When ZnSiO2(OH)2 [Pc] is calculated with r2SCAN+D4, the calculated least direct gap is 4.79 eV. When KAgSe [P63/mmc] is calculated with HSE06, the calculated least direct gap is 1.06 eV and the calculated band gap with spin-orbit coupling is 1.01 eV. We ran HSE06 on beta-molybdenum disilicide and found that its calculated least direct gap is 1.12 eV. We ran HSE06 on Ir6In3SbS4 [P2/m] and found that its calculated least direct gap is 0.72 eV, its calculated band gap with spin-orbit coupling is 0.30 eV and its density is 11.61 g/cm³. We ran r2SCAN+rVV10 on MgGa2Sb2Te [Imm2] and found that its calculated least direct gap is 1.16 eV. We ran HSE06 on Li3In5O9 [Cm] and found that its calculated least direct gap is 3.04 eV and its calculated band gap with spin-orbit coupling is 3.04 eV. We ran HSE06 on Li2Si6O13 [P21/c] and found that its calculated least direct gap is 7.26 eV. When Be2SnSiSbAs3 [P2221] is calculated with HSE06, the calculated least direct gap is 1.09 eV and the calculated band gap with spin-orbit coupling is 0.96 eV. We ran HSE06 on HfZr2O6 [P21/c] and found that its calculated least direct gap is 5.28 eV. We ran HSE06 on Ag2TiS3 [P31m] and found that its calculated least direct gap is 1.51 eV and its calculated band gap with spin-orbit coupling is 1.35 eV. When InAsS4 [I-4] is calculated with HSE06+D3, the calculated least direct gap is 3.38 eV, the calculated band gap with spin-orbit coupling is 2.96 eV, the density is 3.63 g/cm³ and the energy above competing phases is 83 meV/atom. When LiScTe2 [R-3m] is calculated with HSE06, the calculated least direct gap is 2.07 eV. We ran HSE06 on Cs2TeF6 [Fm-3m] and found that its calculated least direct gap is 5.55 eV. When strontium monosilicide [P212121] is calculated with HSE06, the calculated least direct gap is 0.91 eV and the calculated band gap with spin-orbit coupling is 0.73 eV. When zinc metaborate [I-4] is calculated with r2SCAN+rVV10, the calculated least direct gap is 6.04 eV. When Ru2TaIn [Fm-3m] is calculated with HSE06, the calculated least direct gap is 0.47 eV and the calculated band gap with spin-orbit coupling is 0.27 eV. We ran HSE06 on orthorhombic ZnSiN2 [Pna21] and found that its calculated least direct gap is 5.21 eV. When LiScHf4Zr15O39 [P1] is calculated with HSE06, the calculated least direct gap is 2.23 eV. When NdThTaSiO8 [C2] is calculated with HSE06 (remark: 4f levels left out), the calculated least direct gap is 5.87 eV. We ran HSE06 on SrCu2GeSe4 [P3121] and found that its calculated least direct gap is 1.61 eV and its calculated band gap with spin-orbit coupling is 1.54 eV. When KBiTe2 [R-3m] is calculated with HSE06, the calculated least direct gap is 1.89 eV and the calculated band gap with spin-orbit coupling is 0.82 eV. We ran HSE06 on Tb6PtI10 [P-1] (remark: 4f levels left out) and found that its calculated least direct gap is 1.19 eV and its calculated band gap with spin-orbit coupling is 1.02 eV. When GdMgBO4 [Pnma] is calculated with HSE06, the calculated least direct gap is 6.63 eV. We ran HSE06 on La2Zn2SbAsO2 [R3m] and found that its calculated least direct gap is 0.97 eV and its density is 6.36 g/cm³.